First-principles data

1T-calcium diiodide, free-standing 2D crystal, 2-layer; HSE12; electron affinity: 2.29 eV
BaSrTe2 (space group P4/mmm), (110) surface, 17.0 Å film; GGA-PBEsol; electron affinity: 2.82 eV